Simulation summary

| compound | symmetry | method | remark | highest-frequency Γ mode without LO–TO splitting [1/cm] |
|---|---|---|---|---|
| Sn$_{3}$Cu$_{3}$Ag | I4mm | MACE-MPA-0 (machine-learned potential) | without LO-TO splitting | 153 |
| MoZrTi$_{2}$Te$_{8}$ | P2/m | r²SCAN+rVV10 | doubtful; without LO-TO splitting | 260 |